| crystal | space group | system | theory | remark | result |
|---|---|---|---|---|---|
| (001)-oriented anatase TiO2 after surface hydroxylation (4.7 × 10¹⁴ terminal OH groups/cm²) | - | surface Ti atom (bonded to 4 O, and to O of the adsorbate; 1.5 Å below the adsorbate-free surface's top heavy atom) beside reacted acetone (turned into C3H7O2 (with OH from the slab, on Ti)), surface coverage 0.78 nm⁻² | r2SCAN on r2SCAN+rVV10 geometries | the real surface's full reconstruction is left out; other products may be lower | Bader charge of Ti (ground state) 2.28 e; Bader charge of Ti (with the core hole, counting its charge) 2.07 e |
| an extra Ti atom in amorphous SiO2 | - | charge +3, mean over cells' lowest sites | r2SCAN meta-GGA | a learned potential made the glass | Bader charge of Ti 2.03 e; net spin moment 1 μB |
| clean (10-10)-oriented AlN surface | - | Ti atom (in Cl3Ti; bonded to 3 Cl, and to 2 N of the surface) of the adsorbed product of the step TiCl4 → TiCl3* + Cl*, surface coverage 1.08 nm⁻² | r2SCAN on r2SCAN+rVV10 geometries | the product may have lower forms | Bader charge of Ti (ground state) 1.97 e |
| clean monoclinic ZrO2(-111) surface | - | Ti atom (in I3Ti; bonded to 3 I, and to 2 O of the surface) of reacted TiI4 (split into I3Ti (on O and Zr) and I (on Zr)), surface coverage 0.75 nm⁻² | r2SCAN on r2SCAN+rVV10 geometries | other products may be lower | Bader charge of Ti (ground state) 1.96 e |
| β-Si3N4(0001) slab terminated by 6.0 NH2 and 6.0 NH per square nanometer of surface | - | Ti atom (in Cl3H5HfN3Ti; bonded to 2 N and 3 Cl, and to N of the surface) of the adsorbed product of the step Hf-N-H* + TiCl4 → Hf-N-TiCl3* + HCl (earlier: HfCl4 binds at N-H and loses Cl as HCl, then NH3 replaces the grafted group's Cl with NH2, releasing HCl (three times)), surface coverage 0.67 nm⁻² | r2SCAN on r2SCAN+rVV10 geometries | the product may have lower forms; less sure, as electrons probably drifted into a level that the hole pulls down | Bader charge of Ti (with the core hole, counting its charge) 1.81 e; adsorbate's gain of Bader electrons with the core hole (which overstates the charge transfer) 0.30 |
| hexagonal molybdenum monocarbide | No. 187 | vacancy-assisted Ti migration, replacing molybdenum, with a molybdenum-site vacancy as its partner | r2SCAN meta-GGA | - | Bader charge of Ti (at the transition state) 1.68 e; magnetic moment of Ti (at the transition state) 0 μB; relaxation volume (at the transition state) 0.8 Å³; shortest Ti-C distance (at the transition state) 2.17 Å; shortest Ti-Mo distance (at the transition state) 2.80 Å |